Simulation summary

Within binary-encounter-Bethe (BEB) theory on Hartree-Fock orbitals with an ωB97M-V threshold, gaseous BeMe (name: methylberyllium) (remark: not checked against measurements) is found to have an electron-impact total ionization cross section (TICS) at 50 eV of 5.46 Å², an electron-impact total ionization cross section (TICS) at 70 eV of 5.48 Å², an electron-impact total ionization cross section (TICS) at 100 eV of 5.11 Å², an electron-impact total ionization cross section (TICS) at 200 eV of 3.83 Å², an electron-impact total ionization cross section (TICS) at 500 eV of 2.16 Å² and an electron-impact total ionization cross section (TICS) at 1000 eV of 1.29 Å².